DFT results

amorphous InGaZnO4 with a low mass density of 4.75 g cm⁻³, Zn atom (bonded to 3 O; 2.60 Å from the defect) at interstitial H (charge -1; as a hydroxyl; nearest metals In at 2.5 Å, Zn at 2.6 Å, In at 2.8 Å, Zn at 2.8 Å and Zn at 2.8 Å) by LAK on r2SCAN geometries (remark: such values missed their lab check; a learned potential made the glass; metals trap two of the electrons, and in HSE06 such forms are almost never as stable as charge +1; includes a lasting rearrangement of the glass) -> ⁶⁷Zn NQCC (C_Q) 25.9 MHz